Calculated properties

We ran PBEsol+SOC on the (001) surface plane of Cr2Ta2C3 (C2/m) (film 9.7 angstroms in thickness) and found that its density of states within about 0.2 eV of the Fermi level is 0.564 states/eV per atom, its largest spin moment on one atom is 0.896 μB and its largest orbital moment on one atom, in size is 0.004 μB.
We ran HISS on Co substituting for V in Ca3VN3 (Cmcm) (1 in 4) and found that its calculated widest gap near the Fermi level is 1.541 eV, its calculated gap between filled and empty levels is 1.541 eV, its net spin moment of the cell is 2 μB and its largest spin moment on one atom is 1.841 μB.
We ran DFT-r2SCAN on the (100) surface plane of W5Mo (C2/m) (film 9.5 angstroms in thickness) and found that its work function is 4.14 eV.
We ran DFT-r2SCAN on the (10-10) surface plane of Zr3O (R-3c) (film 8.1 angstroms in thickness) and found that its mean distance to the nearest neighbour is 2.206 Å, its distance between the film's outermost nuclei is 6.335 Å and its shortest distance between two atoms is 2.108 Å.
We ran mTASK on PtAgO2 (P2/m) and found that its calculated widest gap near the Fermi level is 0.958 eV and its calculated gap between filled and empty levels is 0.958 eV.
We ran DFT (LDA) on a neutral P vacancy (V_P) in RbMnP (P4/nmm) (24-atom supercell, referenced to the pure elements) (remark: doubtful: it includes the strain energy of another functional's geometry) and found that its defect formation energy is 3.83 eV.
We ran DFT-r2SCAN on the (100) surface plane of Nb4Pt (C2/m) (film 19.9 angstroms in thickness) and found that its mean distance to the nearest neighbour is 2.726 Å, its distance between the film's outermost nuclei is 18.43 Å and its shortest distance between two atoms is 2.633 Å.
When Ta2MnFe (P4/mmm) is calculated with DFT-PBEsol, the lowest optical phonon at the zone centre (negative if imaginary) is 99.74 cm⁻¹.
When the (11-20) surface plane of YNi4ZnSn2 (R-3m) (film 4.2 angstroms in thickness) is calculated with DFT-r2SCAN, the surface energy is 1.35 J/m2.
When Ca3SeTe2 (P-3m1) is calculated with DFT-HSE06, the volume is 30.3 Å³/atom.
When Ga6As4PSb (P1) is calculated with SOGGA (remark: doubtful: it includes the strain energy of another functional's geometry), the energy of mixing from Ga6P5Sb and Ga6As5Sb in the Cm structure is 7.611 meV/atom.
We ran DFT-r2SCAN on a sheet of Y2GeCl2 (R-3m) (2L) and found that its calculated smallest direct gap is 0.822 eV.
When a sheet of Sc2BiSbTe6 (Cm) (1 ML) is calculated with TASK (remark: doubtful), the ionization energy is 5.37 eV.
When Ba2Nb13AgO18 (Fmm2) is calculated with r²SCAN+D3(BJ), the density of states within about 0.4 eV of the Fermi level is 0.289 states/eV per atom.
When SrCaZnN2 (I4mm) is calculated with AM05 (remark: doubtful), the hole mass (harmonic mean over directions) is 0.752 m_e.
When the (010) surface plane of AgTlS (Pnma) (film 8.7 angstroms in thickness) is calculated with MS0, the electron affinity is 3.62 eV.